Simulation summary

RhRu3 (Pm-3m), (110) biaxial strain, ε = +3% by DFT-PBE -> V/N 14.5 Å3/atom
CuBa2Se3 (P-6) by PBEsol+D3+SOC -> density of states within about 0.2 eV of the Fermi energy 0.959 states/eV per atom
CaCdMg2Se4 (Cm), (001) biaxial strain, ε = +1% by PBE+D3 -> calculated minimum direct energy gap 1.888 eV
B2 IrLu (Pm-3m), (001) biaxial strain, ε = +0.5% by DFT-PBEsol -> calculated bandgap energy 0.00 eV
PdSeS (Pca2_1), uniaxial [010] strain of -1.5% by rev-vdW-DF2 -> unit-cell edge length a 5.702 angstrom, lattice constant b 7.274 angstrom, lattice constant c 5.785 angstrom, ρ 6.020 g cm⁻³, average nearest-neighbor distance ⟨d_NN⟩ 2.301 angstrom, minimum first-shell coordination distance d_min of Pd 2.363 angstrom
TiMoN2 (P3m1) by MACE-MPA-0 (machine-learned potential) -> V/N 9.9 Å3/atom
ordered Zn0.5Hg0.5Br2, atomically thin sheet, in-plane strain: +2.4%, biaxial by DFT-PBEsol -> lowest zone-center optical phonon frequency (negative if imaginary) 36.87 cm^-1
TaWCSi (C2/m) by DFT-PBEsol -> unit-cell edge length a 11.13 angstrom, lattice constant b 3.087 angstrom, lattice constant c 6.299 angstrom, ρ 13.06 g cm⁻³, average nearest-neighbor distance ⟨d_NN⟩ 2.255 angstrom, interaxial angle β in the conventional cell 108.0 deg
δ3-molybdenum mononitride, uniaxial [0001] strain of -4.5% by DFT-PBE (remark: doubtful: the average over energy may be far from the value at the Fermi level itself, and can even change the other way) -> density of states within about 0.4 eV of the Fermi energy 0.368 states/eV per atom
Hf3Ti2Zr2Si5 (C2), under 4.5 GPa by PET-MAD-S 1.6 (machine-learned potential) -> V/N 17.0 Å3/atom
beta-indium monoselenide (P6_3/mmc), (0001) biaxial strain, ε = -4.5% by DFT (LDA) -> electron effective mass 0.10 m_e; vs expt.: unstrained InSe (phase not stated): electron mass = 0.143 m_e
GeSi2O6 (C222), +2% uniaxial strain along [001] by DFT-PBEsol -> strain energy E_s 1.405 meV/atom, uniaxial stress (tension positive) 1.629 GPa
cuprite (cuprous oxide), uniaxial [110] strain of +4.5% by GW (G0W0 from PBE) -> calculated bandgap energy 0.96 eV; vs expt.: unstrained Cu2O (Pn-3m): band gap = 2.17 eV (0 K)
ordered Ge0.75Sn0.25 (P-4m2) by rSCAN -> V/N 25.9 Å3/atom
AlCoAgTi (Pmmm), lattice fixed to that of TiRhCoAl by LAK -> density of states within about 0.2 eV of the Fermi energy 0.690 states/eV per atom, ⟨v_F⟩ 3.036 10⁵ m/s, spin polarization around the Fermi energy -0.82 %, highest spin moment of any atom 1.434 μ_B
ordered In0.5Ga0.5As (P3m1) by DFT-PBEsol -> E_form -0.22 eV/atom